First-principles data

With DFT-LDA, we obtain for indium monobromide (Cmcm) ((010) biaxial strain, ε = -3%) (remark: without LO-TO splitting) a top zone-centre optical mode of 102 1/cm.
With SevenNet-l3i5 (machine-learned potential), we obtain for TiMo5Al2 (P-4m2) (remark: without LO-TO splitting) a top zone-centre optical mode of 352 1/cm.
With DFT (PBEsol), we obtain for Ti2Ru4Ni2B (I4/mmm) (remark: without LO-TO splitting) a top zone-centre optical mode of 709 1/cm.
Calculations on NiAu5In4 (C2/m) with DFT (PBEsol) (remark: without LO-TO splitting) yield a top zone-centre optical mode of 203 1/cm.
Calculations on HfNbO4 (Pc) with SevenNet-0 (machine-learned potential) (remark: without LO-TO splitting) yield a top zone-centre optical mode of 579 1/cm.
Calculations on Cd2Hg2S3Se (Pm) with Stillinger-Weber (force field) (remark: without LO-TO splitting) yield a top zone-centre optical mode of 367 1/cm.
Calculations on TaMoAsP (Imm2) with PET-OMat-S (machine-learned potential) (remark: without LO-TO splitting) yield a top zone-centre optical mode of 368 1/cm.
Calculations on MgLaCu2Sb2 (P-3m1) with PET-OMat-S (machine-learned potential) (remark: without LO-TO splitting) yield a top zone-centre optical mode of 201 1/cm.